DFT results

crystal & symmetry & method & bulk elastic modulus [GPa] \\
\hline
VRuCoNiSi8 & No. 8 & MACE-MPA-0 (machine-learned potential) & 150 \\